DFT results

Crystal  Space group  Case  Functional  Calculated smallest direct gap [eV]
SnSi6C7  R3m, no. 160  +2.4% [0001] uniaxial strain  SCAN  2.261